GaMo2Ta4Zn3 (space group #38) / r²SCAN / density of states within about 0.4 eV of the Fermi level 0.411 states/eV per atom
Sc6SiSn2Zn6 (space group #12) / vdW-DF2 / density of states within about 0.4 eV of the Fermi level 0.744 states/eV per atom
CaS2Y (11-20) (space group #194), d_slab = 9.7 Å / r²SCAN / density of states within about 0.2 eV of the Fermi level 0.596 states/eV per atom
YSeO3F (space group P21/m) / SevenNet-0 (machine-learned potential) / volume 17 Å³/atom
Ag4Au4Sn (space group #139), V_Au^×, 27 atoms per supercell, pure elements as reference / r²SCAN / formation energy 0.6 eV
Ru2SiW, (110) surface slab, around 8 Å in thickness, indices relative to the ordered structure's axes, outermost Ru exchanged for Co / HISS / work function 4.5 eV
chalcopyrite silver indium ditelluride, Cu_In, 1 of 8 replaced / HSE06 / computed widest gap near the Fermi level 0.896 eV / computed gap between filled and empty levels 0.000 eV; vs expt.: undoped AgInTe2 (I-42d): band gap = 0.99 eV (300 K, indirect, absorption)
Ge2O8ScTa (space group #119) / PBEsol / mean electron effective mass 1.25 m_e
Ni2Si3 (space group #194), Co_Ni, 1 of 12 replaced / BLYP (remark: doubtful: it includes the strain energy of another functional's geometry) / substitution energy -0.1 eV
InMnPd6 (space group #123) / r²SCAN / density of states within about 0.4 eV of the Fermi level 0.736 states/eV per atom / spin polarisation near the Fermi level -8.38 % / largest spin moment on one atom 4.231 μB
bcc molybdenum, Ti_Mo, 1 of 32 replaced / LDA / density of states within about 0.4 eV of the Fermi level 0.616 states/eV per atom
GeLaPtSi (110) (space group #11), d_slab = 9.0 Å / PET-OMat-S (machine-learned potential) / surface energy 1.2 J/m2
HfN2Zn (space group #122), V_N^×, 32 atoms per supercell, pure elements as reference / HSE06 (remark: doubtful: it includes the strain energy of another functional's geometry) / formation energy 3.7 eV
BiNi2S (space group #51), free-standing 2D crystal, 1L / r2SCAN+rVV10 / work function 4.3 eV
Ag2Cl5FSn (space group #107) / PBEsol / mean electron effective mass 0.46 m_e
YAgS2 (space group C2), (100) surface, 13.3 Å film / HSE06 / ionization energy 6.7 eV